First-principles data

alpha-quartz silicon(IV) oxide (P3_221), Ge–Mg defect pair (Ge(Si)–Mg(Si)), charge -2, atom: Ge with 4 O at 1.68 to 1.78 Å, part of the defect / PBEsol ΔSCF on r2SCAN geometries (remark: such values missed their lab check) / Ge 2p XPS chemical shift vs. Ge on the Si site (q = 0) -2.45 eV